Within DFT-HSE06, a (1 1 0) slab of β-BiFeO₃ (Pnma) (terminated by Bi over half a plane of O, O and O, from the bulk band edges) is found to have an electron affinity χ of 3.05 eV. Within r2SCAN with HSE06 band edges, aluminum substituting for zinc in ZnInPS (R3m) is found to have a (0/+) donor level above the valence band of 1.68 eV and a (0/+) donor level below the conduction band of 0.02 eV. Within PBE0, a vacancy–fluorine defect pair (V_Be–F_O) in wurtzite BeO is found to have a (+/2+) double donor level above the valence band of 0.62 eV, a (0/+) donor level above the valence band of 1.54 eV, a (−/0) acceptor level above the valence band of 2.17 eV and a (3−/−) transition level above the valence band of 9.51 eV. Within r2SCAN+U, the (100) surface of CaNiCoF6 (P42nm) (ending in 2 F over F) is found to have a filled surface-state level above E_v of 0.26 eV and a mean in-plane tensile surface stress of 0.4 N/m. Fluorine substituting for oxygen in tetragonal SrTiO₃ (I4/mcm) was studied in DFT-HSE06 (remark: sensitive to the host's soft mode; the perfect host can distort, which the reference lacks; shallow levels aren't counted), where its only stable charge state equals 1 e. Within r2SCAN+U, a (0 1 0) slab of NiB₄O₇ (Cmcm) (terminated by O over 2 B (out of B₂O₄), Ni, 4 O (out of B₂O₄) and 2 O, from the bulk band edges) is found to have an electron affinity χ of 3.11 eV. Within DFT-r2SCAN, the Cd_Zn + Zn_Cd antisite pair in ordered Cd₀.₈Zn₀.₂S (R3m) (charge: 0) is found to have a defect formation energy E_form of a closely spaced antisite pair of -0.32 eV. A (0 1 0) slab of Cu₂CdSnTe₂S₂ (Fmm2) (terminated by CdSnS₂ over Cu₂Te₂) was studied in r2SCAN+rVV10, where its WF equals 5.05 eV.